Simulation summary

Q: What does LDA give for a bilayer of GaSe-type In2SSe (S-In-In-Se from the bottom) on GaSe-type In2SSe (Se-In-In-S from the bottom) in AbbA BccB stacking (sites lettered from the bottom, anions in capitals) (remark: not checked against measurements)?
A: The interlayer spacing between the facing atomic planes is 2.748 Å, the electrostatic potential step (vacuum above minus below) is 28.4 mV, the interlayer shear mode of rigid layers is 16.8 cm-1, the interlayer breathing mode of rigid layers is 26.5 cm-1 and the mean electrostatic potential at the upper layer's atoms minus the lower's is 26.1 mV.

Task: estimate the r2SCAN+rVV10 result for an AbC AbC-stacked parallel CdCl₂-on-HfSe₂ heterobilayer (stacking notation starts at the bottom, capitals mark anions, common in-plane lattice imposed on the layers) (remark: not checked against measurements).
Answer: interlayer spacing between the facing atomic planes 3.093 Å, electrostatic potential step (vacuum above minus below) 61.6 mV, interlayer shear mode of rigid layers 15.0 cm-1, interlayer breathing mode of rigid layers 29.1 cm-1 and electron transfer from the lower layer to the upper -1.40 ×10¹² cm⁻²

Task: estimate the optB86b-vdW result for a vertically stacked bilayer of PtSSe over PtSe₂ (PtSSe ordered Se-Pt-S from below) in AbC AbC stacking (stacking notation starts at the bottom, capitals mark anions, common in-plane lattice imposed on the layers) (remark: not checked against measurements; sensitive to the choice of valence shells).
Answer: interlayer spacing between the facing atomic planes 2.701 Å

Task: estimate the r2SCAN+rVV10 result for a two-layer HfSSe on HfSe₂ heterostructure in the AbC AcB stacking, with S-Hf-Se sequence from the bottom in the top layer (stacking notation starts at the bottom, capitals mark anions, common in-plane lattice imposed on the layers) (remark: not checked against measurements).
Answer: interlayer spacing between the facing atomic planes 3.150 Å, electrostatic potential step (vacuum above minus below) -23.3 mV, interlayer shear mode of rigid layers 11.8 cm-1, interlayer breathing mode of rigid layers 26.7 cm-1 and electron transfer from the lower layer to the upper -0.70 ×10¹² cm⁻²

Task: estimate the r2SCAN+rVV10 result for a parallel bilayer of CdI2-type PbCl2 in AbC AbC stacking (sites lettered from the bottom, anions in capitals).
Answer: interlayer spacing between the facing atomic planes 2.747 Å, interlayer shear mode of rigid layers 15.8 cm-1 and interlayer breathing mode of rigid layers 24.8 cm-1

Q: What does optB86b-vdW give for a bilayer of MoSSe (S-Mo-Se from the bottom) on MoSSe (Se-Mo-S from the bottom) in AbA BcB stacking (at +2% biaxial strain, sites lettered from the bottom, anions in capitals) (remark: not checked against measurements; sensitive to the choice of valence shells)?
A: The interlayer spacing between the facing atomic planes is 2.965 Å.

Task: estimate the r2SCAN+rVV10 result for the SWSe/SeWS bilayer of Janus WSSe in the AbA BcB configuration (under 1 GPa of vertical compressive stress, atomic planes lettered upward, capitals mark anions) (remark: not checked against measurements).
Answer: interlayer spacing between the facing atomic planes 3.204 Å, electrostatic potential step (vacuum above minus below) -47.0 mV, interlayer shear mode of rigid layers 16.8 cm-1, interlayer breathing mode of rigid layers 31.0 cm-1, splitting of the top two valence bands at K 59 meV and mean electrostatic potential at the upper layer's atoms minus the lower's -45.2 mV